DFT results

Compound & Space group & Case & Functional & Result \\
\hline
LuZrNS$_2$ & P2$_1$/c & compare: mixture & DFT-PBEsol & volume V from the PBE functional revised for solids (PBEsol) 17.25 Å³/atom; PBEsol formation enthalpy ΔH$_f$ at 0 K -1.878 eV/atom \\
GdAgTiO4 & Pnma & - & r2SCAN+U & ΔH$_f$ -2.79 eV/atom \\
BaCrAs$_2$ & Imm2 & - & DFT-PBE & largest atomic magnetic moment 2.54 μB; saturation magnetization 0.00 T; absolute DOS spin polarization at E$_F$ 0.0 %; energy change from FM to the most stable non-FM ordering -110 meV per magnetic atom \\
double perovskite lead manganese tungstate & Pnma & - & r2SCAN+U & crystal density 9.02 g cm⁻³; formation energy with respect to competing phases -5 meV atom⁻¹ \\
InAlSb$_2$ & I$\bar{4}$2d & - & r2SCAN+rVV10 & average volume per atom 31.7 Å³/atom \\
MnRuBr6 & P312 & double counting: following, kelvin: 600 & PBEsol+DMFT at 600 K, paramagnetic & paramagnetic DFT+DMFT gap 0.0 eV; largest long-lived local moment along one axis in paramagnetic DMFT 4.8 μB; max. local √⟨m_z²⟩ (DMFT) 4.80 μB \\
LiCr$_2$O$_4$ & Imma & - & r2SCAN+U & crystal density 4.31 g cm⁻³ \\
perovskite KMgF$_3$ & - & - & GW (G₀W₀@r2SCAN) & computed electronic band gap 12.42 eV \\
Be$_2$BrCl$_3$ & C2 & - & DFT-HSE06 & ΔH$_f$ -1.43 eV/atom \\
VO$_2$F & Pmmn & - & r2SCAN+rVV10 & average volume per atom 12.9 Å³/atom \\
TiVO(PO4) & C2/c & - & DFT-r2SCAN & ΔH$_f$ -2.69 eV/atom \\
Li$_4$MoO$_5$ & P$\bar{1}$ & - & DFT-r2SCAN & shear modulus μ 57 GPa; elastic modulus 141 GPa \\
ZrHg$_3$GeTe & P4/nmm & - & DFT-r2SCAN & crystal density 9.72 g cm⁻³; cohesive energy per atom 2.65 eV/atom; total DOS at the Fermi energy 0.19 per eV per atom \\
Ta4V8H5 & P-6m2 & - & DFT-r2SCAN & ΔH$_f$ -0.15 eV/atom \\
YNi$_4$As$_2$ & P4$_2$/mnm & double counting: fixed, kelvin: 600 & PBEsol+DMFT at 600 K with a fixed double counting, paramagnetic & charge gap of the paramagnetic DMFT solution 0.0 eV; DMFT mass enhancement 1/Z 1.4; DMFT electronic specific heat coefficient per formula unit 15.1 mJ/(mol K²); largest long-lived local moment along one axis in paramagnetic DMFT 0.1 μB; max. local √⟨m_z²⟩ (DMFT) 1.00 μB \\
FeF$_3$ & R$\bar{3}$ & - & DFT-HSE06 & total magnetic moment per atom 0.00 Bohr magnetons per atom \\